* C (Fd-3m), interstitial Ti, neutral: r²SCAN + T-matrix and Boltzmann transport (remark: this method missed its lab check) threshold defect concentration (lowering the lattice thermal conductivity at 300 K by 10%) 1.1e+18 cm⁻³, threshold defect concentration (lowering the lattice thermal conductivity at 300 K by 50%) 1.4e+19 cm⁻³
* wurtzite GaN, O interstitial (O$_\text{i}$), neutral defect, directionally averaged: PBEsol (partly with r²SCAN force constants) + T-matrix and Boltzmann transport (remark: the same calculation in r2SCAN missed its lab check; rough, as an atom is too loosely held to be harmonic) threshold defect concentration (lowering the lattice thermal conductivity at 300 K by 10%) 3.9e+18 cm⁻³, threshold defect concentration (lowering the lattice thermal conductivity at 300 K by 50%) 6.4e+19 cm⁻³
* 3C-SiC, Fe substitutional on Si (Fe$_\text{Si}$), charge state q = 0: PBEsol (partly with r²SCAN force constants) + T-matrix and Boltzmann transport (remark: the same calculation in r2SCAN missed its lab check; may not be converged in the phonon mesh; from a small supercell, whose images affect the defect strongly) threshold defect concentration (lowering the lattice thermal conductivity at 300 K by 10%) 7e+18 cm⁻³, threshold defect concentration (lowering the lattice thermal conductivity at 300 K by 50%) 1.4e+20 cm⁻³
* wurtzite AlN (P6$_3$mc), Ni interstitial (Ni$_\text{i}$), q = +2, 2 unpaired e⁻, directional avg., excl. free-carrier scattering: r²SCAN + T-matrix and Boltzmann transport (remark: this method missed its lab check on dopants that give free carriers; the defect's scattering is probably a little low; leaves out scattering by the defect's spin or reorientation) threshold defect concentration (lowering the lattice thermal conductivity at 300 K by 10%) 5.5e+18 cm⁻³, threshold defect concentration (lowering the lattice thermal conductivity at 300 K by 50%) 7.5e+19 cm⁻³
* rock-salt MgO, B substitutional on Mg (B$_\text{Mg}$), neutral, off-center B, 1 unpaired electron: r²SCAN + T-matrix and Boltzmann transport (remark: this method missed its lab check; leaves out scattering by the defect's spin or reorientation) threshold defect concentration (lowering the lattice thermal conductivity at 300 K by 10%) 2.8e+19 cm⁻³, threshold defect concentration (lowering the lattice thermal conductivity at 300 K by 50%) 4.7e+20 cm⁻³
* β-Si3N4 (P63/m), S on N's site, 2c (on the threefold axis) N site, charge +1, no free-carrier scattering, averaged over directions: HSE06 (partly with r²SCAN force constants) + T-matrix and Boltzmann transport (remark: the same calculation in r2SCAN missed its lab check on dopants that give free carriers; the defect's scattering is probably a little low; this method makes the pure crystal's conductivity far too high; a defect's relative effect may be much too large) threshold defect concentration (lowering the lattice thermal conductivity at 300 K by 10%) 9.9e+18 cm⁻³, threshold defect concentration (lowering the lattice thermal conductivity at 300 K by 50%) 1.9e+20 cm⁻³
* zinc-blende GaP (F$\bar{4}$3m), Ge substitutional on P (Ge$_\text{P}$), defects of charge -1, ignoring scattering from mobile carriers: PBEsol (partly with r²SCAN force constants) + T-matrix and Boltzmann transport (remark: the same calculation in r2SCAN missed its lab check on dopants that give free carriers; the defect's scattering is probably a little low) threshold defect concentration (lowering the lattice thermal conductivity at 300 K by 10%) 6.9e+18 cm⁻³, threshold defect concentration (lowering the lattice thermal conductivity at 300 K by 50%) 1.4e+20 cm⁻³
* zinc-blende Ge$_{0.5}$Si$_{0.5}$, Zr substitutional on Ge (Zr$_\text{Ge}$), ordered structure, neutral charge state, off-center Zr: r²SCAN + T-matrix and Boltzmann transport (remark: this method missed its lab check; the real, disordered material conducts heat much less well) threshold defect concentration (lowering the lattice thermal conductivity at 300 K by 10%) 2.5e+18 cm⁻³, threshold defect concentration (lowering the lattice thermal conductivity at 300 K by 50%) 3.7e+19 cm⁻³
* zinc-blende BAs, Ru substitutional on B (Ru$_\text{B}$), defects of charge +1, ignoring scattering from mobile carriers: r²SCAN + T-matrix and Boltzmann transport (remark: this method missed its lab check on dopants that give free carriers) threshold defect concentration (lowering the lattice thermal conductivity at 300 K by 10%) 5.3e+17 cm⁻³, threshold defect concentration (lowering the lattice thermal conductivity at 300 K by 50%) 5.9e+18 cm⁻³
* cubic InP (F$\bar{4}$3m), Nb substitutional on In (Nb$_\text{In}$), charge-neutral, N↑ − N↓ = 2: r²SCAN + T-matrix and Boltzmann transport (remark: this method missed its lab check; leaves out scattering by the defect's spin or reorientation) threshold defect concentration (lowering the lattice thermal conductivity at 300 K by 10%) 1.4e+19 cm⁻³, threshold defect concentration (lowering the lattice thermal conductivity at 300 K by 50%) 2e+20 cm⁻³
* wurtzite ZnO, Si substitutional on Zn (Si$_\text{Zn}$), +2 charge state, excluding phonon scattering by free carriers, isotropic average: HSE06 (partly with r²SCAN force constants) + T-matrix and Boltzmann transport (remark: the same calculation in r2SCAN missed its lab check on dopants that give free carriers; the defect's scattering is probably a little low) threshold defect concentration (lowering the lattice thermal conductivity at 300 K by 10%) 2.1e+19 cm⁻³, threshold defect concentration (lowering the lattice thermal conductivity at 300 K by 50%) 3.2e+20 cm⁻³
* diamond cubic Si (Fd-3m), H on Si's site, charge +1, H relaxed off the site, like an interstitial beside a vacancy, no free-carrier scattering: r²SCAN + T-matrix and Boltzmann transport (remark: this method missed its lab check on dopants that give free carriers; rough, as an atom is too loosely held to be harmonic) threshold defect concentration (lowering the lattice thermal conductivity at 300 K by 10%) 1.1e+18 cm⁻³, threshold defect concentration (lowering the lattice thermal conductivity at 300 K by 50%) 2.6e+19 cm⁻³